* MgHf2CoNi2Sb3 in Pnma, no. 62: r2SCAN bulk modulus 105 GPa
* AlTaN2 in P63/mmc, no. 194: r2SCAN bulk modulus 321 GPa
* Y2ScS3 in P63/mmc: r2SCAN bulk modulus 100 GPa
* triclinic IrTe2: r²SCAN+rVV10 bulk modulus 62 GPa; vs experiment: IrTe2 (P-3m1): bulk modulus = 132 GPa
* Na3PO4 in Pmn21, no. 31: r2SCAN bulk modulus 56 GPa
* NbVO5 in Cm, no. 8: r²SCAN+rVV10 bulk modulus 134 GPa
* Ta3O5F4 in P21, no. 4: r2SCAN bulk modulus 109 GPa
* Be2ZnAs2 in P-4m2, no. 115: r2SCAN bulk modulus 78 GPa